DFT results

Cs2CeCl6 (Fm-3m), (111) surface, 6.1 Å film | HISS | electron affinity 4.48 eV
orthorhombic CaPtAs (Pmc2$_{1}$, no. 26), (110) surface plane, d$_{slab}$ = 7.8 Å | vdW-DF2 | electron affinity 3.35 eV
monoclinic AsP (P2$_{1}$/m, no. 11), free-standing 2D crystal, 2 monolayers | rVV10 | electron affinity 4.43 eV
orthorhombic GaB$_{2}$As$_{2}$Sb (Imm2, no. 44), (100) surface plane, d$_{slab}$ = 3.5 Å | DFT (LDA) | electron affinity 3.90 eV
monoclinic CsHSe (P2$_{1}$/m, no. 11), (100) surface plane, d$_{slab}$ = 9.5 Å | N12-SX | electron affinity 1.17 eV
BiSb3Te6 (Pm), sheet, 2 layers | DFT (LDA) | electron affinity 4.64 eV
orthorhombic Mg$_{2}$SSe (Pmmn, no. 59), (010) surface plane, d$_{slab}$ = 16.0 Å | DFT-PBEsol | electron affinity 3.08 eV
monoclinic MnSnS$_{4}$ (P2/m, no. 10), free-standing 2D crystal, 1L | r²SCAN+rVV10 | electron affinity 6.22 eV
rhombohedral NaLuSe$_{2}$ (R-3m, no. 166), (11-20) surface plane, d$_{slab}$ = 6.0 Å | DFT (LDA) | electron affinity 3.44 eV
tetragonal AgF$_{2}$ (I4/mcm, no. 140), (100) surface plane, d$_{slab}$ = 8.3 Å | DFT-PBEsol | electron affinity 7.18 eV
monoclinic PbSnO$_{3}$ (C2/m, no. 12), (100) surface plane, d$_{slab}$ = 18.8 Å | DFT (LDA) | electron affinity 4.67 eV
Sr2Zn2GeSn (P-6m2), (11-20) surface, 8.9 Å film | MS-PBEl | electron affinity 3.01 eV
CoPS (Pmn21), (100) surface, 13.4 Å film | HISS | electron affinity 4.62 eV
rhombohedral Ga$_{4}$AlPSb$_{4}$ (R3m, no. 160), (11-20) surface plane, d$_{slab}$ = 8.5 Å | DFT (LDA) | electron affinity 4.15 eV
VSnPtSe6 (Cm), sheet, 2 layers | r²SCAN+D3(BJ) (remark: doubtful) | electron affinity 5.69 eV
monoclinic CuIn$_{2}$Se$_{3}$Cl (Cm, no. 8), (010) surface plane, d$_{slab}$ = 6.1 Å | DFT-PBEsol | electron affinity 4.51 eV